At the r2SCAN level, YLu3O8 (space group Cm) shows a minimum optical phonon frequency ω_min at the Γ point (imaginary modes negative) of 99.83 cm-1.
At the PET-MAD-S 1.6 (machine-learned potential) level, hexagonal WC (space group P-6m2) (-1.5% biaxial strain in the (11-20) plane) shows a minimum optical phonon frequency ω_min at the Γ point (imaginary modes negative) of 570.6 cm-1.
According to HSE06, AsTaO4 (space group I41/a) has a minimum optical phonon frequency ω_min at the Γ point (imaginary modes negative) of -191.5 cm-1.
According to PET-OMat-S (machine-learned potential), Ta3Tl (space group P4/mmm) (at 3 GPa) has a minimum optical phonon frequency ω_min at the Γ point (imaginary modes negative) of 110.4 cm-1.
According to LDA, Mg2C3 (space group C2/m) (+3% biaxial strain in the (100) plane) has a minimum optical phonon frequency ω_min at the Γ point (imaginary modes negative) of 207.9 cm-1.
At the r2SCAN level, magnesium orthovanadate (space group Cmce) (+1.2% uniaxial strain parallel to [001]) shows a minimum optical phonon frequency ω_min at the Γ point (imaginary modes negative) of 143.1 cm-1, an orientationally averaged electronic relative permittivity ε_r,∞ of 3.555 and an orientationally averaged refractive index in the long-wavelength limit of 1.885.
According to r2SCAN, In2AlBAs4 (space group Amm2) (+2.25% equibiaxial strain in (001)) has a minimum optical phonon frequency ω_min at the Γ point (imaginary modes negative) of 50.77 cm-1.
According to rVV10, TiSn3S3Se5 (space group P3m1) (-0.8% uniaxial strain parallel to [1-100]) has a minimum optical phonon frequency ω_min at the Γ point (imaginary modes negative) of -53.94 cm-1.